First-principles data

Al3In2As5 [C2], -1.5% isotropic strain within the (001) plane; DFT-PBEsol; me* 0.07 m_e
2H-AlAuO2 [P6_3/mmc], +1% (0001) biaxial strain, out-of-plane dimension fixed; DFT-PBEsol; me* 0.53 m_e
PbSiCl6 [P312], +2.25% shear deformation between [11-20] and [0001]; PBE+D3(BJ); me* 1.32 m_e
WMoO6 [P21/m], -2.4% uniaxial strain along [010]; rev-vdW-DF2; me* 0.61 m_e